Relaxed structures from a DFT study of these cases, among others:
- the reaction H(surface) + HBr(g) → Br(surface) + H2(g) on Si(111), with one H on each top Si atom, after replacing 0.9 H per nm² by Br
- the reaction H(surface) + 1/2 Br2(g) → Br(surface) + 1/2 H2(g) on Si(111), with one H on each top Si atom, after replacing 0.9 H per nm² by Br
- the removal of one surface atom as SiBr(g) on Si(111), with one H on each top Si atom, after replacing 0.9 H per nm² by Br
- the removal of one surface atom as SiH(g) on Si(111), with one H on each top Si atom
- the reaction H(surface) + HBr(g) → Br(surface) + H2(g) on Si(111), with one H on each top Si atom, after replacing 2.6 H per nm² by Br
- the reaction H(surface) + 1/2 Br2(g) → Br(surface) + 1/2 H2(g) on Si(111), with one H on each top Si atom, after replacing 2.6 H per nm² by Br
- the removal of one surface atom as SiBr(g) on Si(111), with one H on each top Si atom, after replacing 2.6 H per nm² by Br
- the removal of one surface atom as SiBr2(g) on Si(111), with one H on each top Si atom, after replacing 2.6 H per nm² by Br

They can include metastable forms and reference structures, such as a clean host or a free molecule. Learned potentials proposed many of the starting structures, and made any amorphous part.

The surface at one coverage (BrH17Si54), relaxed in r2SCAN+rVV10 with the first 27 atoms held:
72
Lattice="11.531 0 0 -5.7655 9.9861 0 0 0 30" pbc="T T F"
H 1.922 1.11 2
H 5.765 1.11 2
H 9.609 1.11 2
H 0 4.438 2
H 3.844 4.438 2
H 7.687 4.438 2
H -1.922 7.767 2
H 1.922 7.767 2
H 5.766 7.767 2
Si 1.922 1.11 3.496
Si 5.765 1.11 3.496
Si 9.609 1.11 3.496
Si 0 4.438 3.496
Si 3.844 4.438 3.496
Si 7.687 4.438 3.496
Si -1.922 7.767 3.496
Si 1.922 7.767 3.496
Si 5.766 7.767 3.496
Si 0 0 4.28
Si 3.844 0 4.28
Si 7.687 0 4.28
Si -1.922 3.329 4.28
Si 1.922 3.329 4.28
Si 5.766 3.329 4.28
Si -3.844 6.657 4.28
Si 0 6.657 4.28
Si 3.844 6.657 4.28
Si -0.001 0.001 6.63
Si 3.843 0.002 6.63
Si -1.921 3.329 6.629
Si 1.921 3.33 6.63
Si 5.763 3.329 6.629
Si -3.844 6.66 6.629
Si 0.002 6.66 6.628
Si 3.84 6.66 6.628
Si 1.921 9.985 6.628
Si 0 2.22 7.418
Si 3.843 2.22 7.418
Si 7.687 2.219 7.409
Si -1.921 5.55 7.409
Si 1.921 5.548 7.418
Si 5.764 5.55 7.409
Si -3.844 8.878 7.418
Si -0.001 8.878 7.418
Si 3.844 8.878 7.418
Si -0.001 2.221 9.77
Si 3.843 2.221 9.77
Si 7.686 2.208 9.762
Si 1.921 5.55 9.769
Si -1.911 5.557 9.762
Si 5.753 5.557 9.762
Si -3.845 8.878 9.77
Si -0.001 8.879 9.769
Si 3.843 8.879 9.769
Si 1.921 1.111 10.532
Si 5.762 1.111 10.537
Si 9.611 1.111 10.537
Si 0.001 4.439 10.537
Si 3.841 4.439 10.537
Si 7.686 4.44 10.476
Si -1.923 7.772 10.537
Si 1.921 7.769 10.531
Si 5.765 7.771 10.537
H 1.921 1.111 12.027
H 5.767 1.107 12.031
H 9.606 1.108 12.031
H 0.002 4.445 12.031
H 3.84 4.445 12.031
H -1.918 7.769 12.031
H 1.921 7.769 12.027
H 5.76 7.769 12.031
Br 7.686 4.441 12.733

The surface at one coverage (Br3H15Si54), relaxed in r2SCAN+rVV10 with the first 27 atoms held:
72
Lattice="11.531 0 0 -5.7655 9.9861 0 0 0 30" pbc="T T F"
H 1.922 1.11 2
H 5.765 1.11 2
H 9.609 1.11 2
H 0 4.438 2
H 3.844 4.438 2
H 7.687 4.438 2
H -1.922 7.767 2
H 1.922 7.767 2
H 5.766 7.767 2
Si 1.922 1.11 3.496
Si 5.765 1.11 3.496
Si 9.609 1.11 3.496
Si 0 4.438 3.496
Si 3.844 4.438 3.496
Si 7.687 4.438 3.496
Si -1.922 7.767 3.496
Si 1.922 7.767 3.496
Si 5.766 7.767 3.496
Si 0 0 4.28
Si 3.844 0 4.28
Si 7.687 0 4.28
Si -1.922 3.329 4.28
Si 1.922 3.329 4.28
Si 5.766 3.329 4.28
Si -3.844 6.657 4.28
Si 0 6.657 4.28
Si 3.844 6.657 4.28
Si -0.001 0 6.629
Si 3.844 0.002 6.629
Si 7.685 0.002 6.629
Si -1.921 3.331 6.629
Si 1.92 3.331 6.629
Si 5.765 3.329 6.629
Si -3.846 6.659 6.629
Si -0.001 6.657 6.629
Si 3.844 6.659 6.629
Si -0.001 2.219 7.415
Si 3.842 2.221 7.415
Si 7.688 2.221 7.415
Si -1.924 5.55 7.415
Si 1.922 5.55 7.415
Si 5.765 5.548 7.415
Si -3.843 8.879 7.415
Si -0.001 8.877 7.415
Si 3.842 8.879 7.415
Si -0.001 2.207 9.768
Si 3.831 2.228 9.768
Si 7.698 2.228 9.768
Si 5.765 5.536 9.768
Si -1.934 5.556 9.768
Si 1.933 5.556 9.768
Si -3.833 8.885 9.768
Si -0.001 8.865 9.768
Si 3.831 8.885 9.768
Si 5.765 1.111 10.485
Si -0.001 4.44 10.485
Si 5.765 7.769 10.485
Si 1.921 1.111 10.552
Si 9.608 1.111 10.552
Si 3.843 4.44 10.552
Si 7.687 4.44 10.552
Si -1.923 7.769 10.552
Si 1.921 7.769 10.552
H 1.921 1.111 12.043
H 9.608 1.111 12.044
H 3.843 4.44 12.043
H 7.687 4.44 12.044
H -1.923 7.769 12.044
H 1.921 7.769 12.044
Br 5.765 1.112 12.737
Br -0.001 4.441 12.737
Br 5.765 7.769 12.737

The surface at one coverage (Br6H12Si54), relaxed in r2SCAN+rVV10 with the first 27 atoms held:
72
Lattice="11.531 0 0 -5.7655 9.9861 0 0 0 30" pbc="T T F"
H 1.922 1.11 2
H 5.765 1.11 2
H 9.609 1.11 2
H 0 4.438 2
H 3.844 4.438 2
H 7.687 4.438 2
H -1.922 7.767 2
H 1.922 7.767 2
H 5.766 7.767 2
Si 1.922 1.11 3.496
Si 5.765 1.11 3.496
Si 9.609 1.11 3.496
Si 0 4.438 3.496
Si 3.844 4.438 3.496
Si 7.687 4.438 3.496
Si -1.922 7.767 3.496
Si 1.922 7.767 3.496
Si 5.766 7.767 3.496
Si 0 0 4.28
Si 3.844 0 4.28
Si 7.687 0 4.28
Si -1.922 3.329 4.28
Si 1.922 3.329 4.28
Si 5.766 3.329 4.28
Si -3.844 6.657 4.28
Si 0 6.657 4.28
Si 3.844 6.657 4.28
Si 0 0 6.623
Si 3.843 0.001 6.632
Si 7.685 0.002 6.633
Si -1.924 3.331 6.633
Si 1.922 3.329 6.623
Si 5.765 3.329 6.632
Si -3.844 6.658 6.632
Si -0.002 6.659 6.633
Si 3.844 6.658 6.623
Si 0.001 2.22 7.404
Si 3.841 2.221 7.413
Si 7.687 2.22 7.428
Si -1.922 5.549 7.428
Si 1.922 5.548 7.404
Si 5.763 5.55 7.413
Si -3.846 8.878 7.413
Si 0 8.877 7.428
Si 3.844 8.877 7.404
Si 0.014 2.211 9.754
Si 3.828 2.228 9.762
Si 7.688 2.219 9.796
Si -1.921 5.548 9.796
Si 1.936 5.54 9.753
Si 5.75 5.557 9.762
Si -3.859 8.886 9.762
Si 0.001 8.876 9.796
Si 3.858 8.869 9.754
Si 5.745 1.121 10.53
Si 9.626 1.1 10.517
Si 0.017 4.429 10.517
Si 7.667 4.45 10.531
Si -1.942 7.779 10.53
Si 1.939 7.758 10.517
Si 1.925 1.108 10.554
Si 3.846 4.437 10.554
Si 5.768 7.766 10.554
H 1.916 1.113 12.044
H 3.838 4.443 12.044
H 5.76 7.771 12.044
Br 9.737 1.038 12.75
Br 5.642 1.183 12.764
Br 0.128 4.367 12.75
Br 7.564 4.511 12.764
Br 2.05 7.695 12.75
Br -2.045 7.84 12.764

The surface at one coverage (Br6H12Si54), relaxed in r2SCAN+rVV10 with the first 27 atoms held:
72
Lattice="11.531 0 0 -5.7655 9.9861 0 0 0 30" pbc="T T F"
H 1.922 1.11 2
H 5.765 1.11 2
H 9.609 1.11 2
H 0 4.438 2
H 3.844 4.438 2
H 7.687 4.438 2
H -1.922 7.767 2
H 1.922 7.767 2
H 5.766 7.767 2
Si 1.922 1.11 3.496
Si 5.765 1.11 3.496
Si 9.609 1.11 3.496
Si 0 4.438 3.496
Si 3.844 4.438 3.496
Si 7.687 4.438 3.496
Si -1.922 7.767 3.496
Si 1.922 7.767 3.496
Si 5.766 7.767 3.496
Si 0 0 4.28
Si 3.844 0 4.28
Si 7.687 0 4.28
Si -1.922 3.329 4.28
Si 1.922 3.329 4.28
Si 5.766 3.329 4.28
Si -3.844 6.657 4.28
Si 0 6.657 4.28
Si 3.844 6.657 4.28
Si -0.001 0 6.629
Si 3.844 0 6.629
Si 7.687 0.001 6.629
Si -1.921 3.328 6.629
Si 1.922 3.33 6.629
Si 5.765 3.328 6.629
Si -3.844 6.659 6.629
Si -0.001 6.657 6.629
Si 3.845 6.657 6.629
Si 0.001 2.219 7.416
Si 3.843 2.219 7.416
Si 7.687 2.22 7.416
Si -1.923 5.547 7.416
Si 1.922 5.549 7.416
Si 5.766 5.548 7.416
Si -3.844 8.878 7.416
Si 0.001 8.876 7.416
Si 3.843 8.876 7.416
Si 0.012 2.213 9.771
Si 3.832 2.213 9.771
Si 7.687 2.233 9.772
Si -1.933 5.542 9.771
Si 5.777 5.541 9.771
Si 1.922 5.561 9.771
Si -3.844 8.89 9.772
Si 0.012 8.87 9.771
Si 3.832 8.87 9.771
Si 5.765 1.11 10.517
Si 9.609 1.11 10.517
Si 0 4.439 10.517
Si 3.844 4.439 10.517
Si -1.922 7.767 10.517
Si 5.765 7.767 10.517
Si 1.922 1.11 10.576
Si 7.687 4.439 10.576
Si 1.922 7.767 10.576
H 1.922 1.11 12.066
H 7.687 4.439 12.066
H 1.922 7.767 12.065
Br 5.764 1.109 12.755
Br 9.61 1.11 12.755
Br 0 4.437 12.755
Br 3.844 4.439 12.755
Br -1.92 7.768 12.755
Br 5.765 7.767 12.755

The surface at one coverage (Br9H9Si54), relaxed in r2SCAN+rVV10 with the first 27 atoms held:
72
Lattice="11.531 0 0 -5.7655 9.9861 0 0 0 30" pbc="T T F"
H 1.922 1.11 2
H 5.765 1.11 2
H 9.609 1.11 2
H 0 4.438 2
H 3.844 4.438 2
H 7.687 4.438 2
H -1.922 7.767 2
H 1.922 7.767 2
H 5.766 7.767 2
Si 1.922 1.11 3.496
Si 5.765 1.11 3.496
Si 9.609 1.11 3.496
Si 0 4.438 3.496
Si 3.844 4.438 3.496
Si 7.687 4.438 3.496
Si -1.922 7.767 3.496
Si 1.922 7.767 3.496
Si 5.766 7.767 3.496
Si 0 0 4.28
Si 3.844 0 4.28
Si 7.687 0 4.28
Si -1.922 3.329 4.28
Si 1.922 3.329 4.28
Si 5.766 3.329 4.28
Si -3.844 6.657 4.28
Si 0 6.657 4.28
Si 3.844 6.657 4.28
Si 0 0.001 6.629
Si 3.843 0.001 6.629
Si 7.687 0.001 6.629
Si -1.922 3.329 6.629
Si 1.921 3.329 6.629
Si 5.765 3.329 6.629
Si -3.844 6.658 6.629
Si 0 6.658 6.629
Si 3.843 6.658 6.629
Si 0 2.22 7.415
Si 3.843 2.22 7.415
Si 7.687 2.22 7.415
Si -1.922 5.548 7.415
Si 1.922 5.548 7.415
Si 5.765 5.548 7.415
Si -3.844 8.877 7.415
Si 0 8.877 7.415
Si 3.843 8.877 7.415
Si -0.001 2.219 9.771
Si 3.843 2.219 9.771
Si 7.687 2.219 9.771
Si -1.922 5.548 9.771
Si 1.921 5.548 9.771
Si 5.765 5.548 9.771
Si -3.844 8.876 9.771
Si -0.001 8.876 9.771
Si 3.843 8.876 9.771
Si 1.921 1.109 10.538
Si 5.765 1.109 10.538
Si 9.609 1.109 10.538
Si -0.001 4.438 10.538
Si 3.843 4.438 10.538
Si 7.687 4.438 10.538
Si -1.922 7.767 10.538
Si 1.921 7.767 10.538
Si 5.765 7.767 10.538
Br 1.922 1.112 12.764
Br 5.765 1.112 12.764
Br 9.609 1.112 12.764
Br 0 4.44 12.764
Br 3.844 4.44 12.764
Br 7.687 4.441 12.764
Br -1.923 7.77 12.764
Br 1.922 7.77 12.764
Br 5.766 7.769 12.764
